Calculated properties

We ran HSE06 on a Br-for-Se substitution in ordered CdS0.25Se0.25Te0.5 (Amm2) (1 of 4 replaced) and found that its theoretical largest gap near EF is 1.269 eV and its theoretical occupied-unoccupied gap is 0.000 eV.